[r²SCAN+rVV10] SrAl2HfO6 in No. 155, in the unit cell of BaAl2HfO6: mean electron mass = 0.65 m_e
[DFT-PBE] Pb7S6Se in No. 160: mean electron mass = 0.52 m_e
[GFN1-xTB (tight binding)] beta-Si3N4, (10-10)-plane biaxial strain: -2.25%, cell clamped out of plane: mean electron mass = 1.22 m_e; vs experimental value: Si3N4 (amorphous): electron mass = 0.5 m_e (film, approximate value)
[DFT-PBEsol] Rb2CO3 in P63/mcm: mean electron mass = 0.49 m_e
[r²SCAN+D3(BJ)] CaF2 in No. 225: mean electron mass = 0.56 m_e
[DFT-PBE] Cd3Ga2SiO8 in No. 8: mean electron mass = 0.16 m_e
[mBJ] YBiAl2O6 in No. 164: mean electron mass = 0.58 m_e
[PBE+D3] Rb6BiAs in No. 123, at a pressure of 3 GPa: mean electron mass = 0.13 m_e
[DFT-r2SCAN] AlZnInO4 in No. 160: mean electron mass = 0.28 m_e
[DFT-PBE] InGa5N6 in No. 146, (11-20)-plane biaxial strain: +1.6%: mean electron mass = 0.11 m_e
[DFT-PBE] AuNaTe4 in No. 13: mean electron mass = 0.34 m_e
[DFT-PBE] Sr2PbTi3O9 in No. 123, (001)-plane biaxial strain: -0.5% (remark: doubtful): mean electron mass = 0.62 m_e
[LDA (VWN)] Al2TeSe in No. 160 (remark: doubtful): mean electron mass = 0.38 m_e
[DFT-PBEsol] Pb2HfTiO6 in No. 123 (remark: doubtful): mean electron mass = 0.74 m_e
[RPBE] Hg3AsSe4I in No. 186, at a pressure of 3 GPa (remark: doubtful: the k-points may have missed a band edge, or a crossing of bands): mean electron mass = 0.18 m_e
[DFT-r2SCAN] In3P2As in No. 25: mean electron mass = 0.05 m_e
[r²SCAN+rVV10] Ge2SbSe2I3 in No. 63: mean electron mass = 0.30 m_e
[GFN1-xTB (tight binding)] W2Mo2SSe7 in No. 6, (001)-plane biaxial strain: +4.5%: mean electron mass = 0.90 m_e
[GLLB-SC] Ga3Al3P2As4 in No. 156, shear strain of +1.12% between the [1-100] and [0001] directions (remark: doubtful): mean electron mass = 0.13 m_e
[GLLB-SC] Pb2AsI in No. 38: mean electron mass = 0.18 m_e
[DFT-PBEsol] PbBrI, sheet: mean electron mass = 0.29 m_e
[RPBE+U] GeSiO4 in No. 65, in the unit cell of SnSiO4: mean electron mass = 0.18 m_e
[DFT-PBE] InAlO3 in No. 9, uniaxial [010] strain of -1.5%: mean electron mass = 0.39 m_e
[DFT-PBEsol] PbSrTi2O6 in No. 99, in the unit cell of BaSrTi2O6 (remark: doubtful): mean electron mass = 0.72 m_e